Compound; Symmetry; Method; Result
C10N2SeF6; #4; r2SCAN+D4; cell volume per atom 12.3 Å3/atom
Ca3Ag4Au3; #139; DFT (r2SCAN); formation energy -0.38 eV/atom
FeSe2; #205; DFT (r2SCAN); energy above the convex hull of competing phases 52 meV/atom
CsNa2YBi2; #57; DFT (r2SCAN); "mass density 4.88 g/cm³; energy above the convex hull of competing phases 25 meV/atom; energy of cohesion 2.64 eV/atom"